* ZnRhSi2 (P4/nmm), +3% uniaxial strain along [010]: HSE06 density of states within about 0.2 eV of the Fermi level 0.246 states/eV per atom, energy relative to the unstrained cell 0.584 meV/atom, uniaxial stress, positive in tension 0.982 GPa